- one W adatom on free-standing monolayer 1H-MoS<sub>2</sub> with a 21.8° pentagon/heptagon tilt grain boundary (Mo-Mo bonded): rev-vdW-DF2 on r²SCAN+rVV10 geometries (remark: not checked against measurements; a trap on the path costs more to leave; leaving the opening costs more) permeation barrier across the sheet, referenced to the landing site 0.41 eV
- one Bi atom on free-standing single-layer 1H-MoS<sub>2</sub> with 3 vacant S columns around one ring: HSE06+rVV10 on r²SCAN+rVV10 geometries (remark: not checked against measurements; leaving the opening costs more) permeation barrier across the sheet, referenced to the landing site 1.35 eV
- one Nb atom on free-standing graphene with a divacancy whose 4 rim atoms each carry one H: r²SCAN+rVV10 (remark: not checked against measurements; a trap on the path costs more to leave; leaving the opening costs more) permeation barrier across the sheet, referenced to the landing site 1.14 eV
- isolated gold atom on a free-standing hexagonal BN monolayer with a single nitrogen vacancy: HSE06+rVV10 on r²SCAN+rVV10 geometries (remark: not checked against measurements) permeation barrier through the sheet from the upper side, relative to the adsorption site where the atom lands 3.53 eV, bottom-to-top penetration barrier (E<sub>b</sub>) from the as-landed adsorbed state 3.55 eV
- single Zn atom on freestanding pristine monolayer GaSe: rev-vdW-DF2 on r²SCAN+rVV10 geometries (remark: not checked against measurements) permeation barrier across the sheet, referenced to the landing site 2.18 eV
- single Cr atom on freestanding pristine monolayer GaSe: r²SCAN+rVV10 (remark: not checked against measurements; a trap on the path costs more to leave) permeation barrier across the sheet, referenced to the landing site 0.66 eV
- single Re atom on suspended graphene with a hexavacancy (one C6 ring missing) whose 6 rim atoms are each saturated with one F: r²SCAN+rVV10 (remark: not checked against measurements; a trap on the path costs more to leave) permeation barrier across the sheet, referenced to the landing site 1.17 eV
- one Co atom on free-standing pristine graphene, at 4% biaxial tension: RPBE on r²SCAN+rVV10 geometries (remark: not checked against measurements) permeation barrier across the sheet, referenced to the landing site 4.97 eV
- isolated Ti atom on defective free-standing ML 1T-HfS<sub>2</sub> (one V_S, upper S sublayer): HSE06+rVV10 on r²SCAN+rVV10 geometries (remark: not checked against measurements; may not be converged) permeation barrier through the sheet from the upper side, relative to the adsorption site where the atom lands 2.38 eV, bottom-to-top penetration barrier (E<sub>b</sub>) from the as-landed adsorbed state 2.70 eV
- one Pb atom on free-standing monolayer h-BN with a 21.8° tilt boundary of pentagons and heptagons, with B-B bonds: rev-vdW-DF2 on r²SCAN+rVV10 geometries (remark: not checked against measurements; assumes that the spin changes freely) permeation barrier through the sheet from the upper side, relative to the adsorption site where the atom lands 6.93 eV, bottom-to-top penetration barrier (E<sub>b</sub>) from the as-landed adsorbed state 6.89 eV
- one In atom on free-standing graphene with a divacancy whose 4 rim atoms are replaced by O: RPBE on r²SCAN+rVV10 geometries (remark: not checked against measurements) permeation barrier across the sheet, referenced to the landing site 2.90 eV
- one Na atom on defect-free freestanding single-layer 1H-TaS<sub>2</sub>: RPBE on rev-vdW-DF2 geometries (remark: not checked against measurements) permeation barrier across the sheet, referenced to the landing site 5.59 eV
- single Cd atom on freestanding pristine monolayer 1T-SnS<sub>2</sub>: RPBE on r²SCAN+rVV10 geometries (remark: not checked against measurements) permeation barrier across the sheet, referenced to the landing site 2.06 eV, out-of-plane migration barrier through the layer, starting at the deepest site 2.82 eV
- one Pt atom on free-standing graphene with a divacancy: rev-vdW-DF2 on r²SCAN+rVV10 geometries (remark: not checked against measurements; leaving the opening costs more) permeation barrier across the sheet, referenced to the landing site 0.18 eV
- single Sb atom on freestanding pristine monolayer GaS: r²SCAN+rVV10 (remark: not checked against measurements; assumes that the spin changes freely) permeation barrier across the sheet, referenced to the landing site 2.77 eV
- one Ir adatom on freestanding perfect 1H-MoS<sub>2</sub> monolayer with the in-plane lattice expanded by 2% biaxially: HSE06+rVV10 on r²SCAN+rVV10 geometries (remark: not checked against measurements) permeation barrier across the sheet, referenced to the landing site 1.63 eV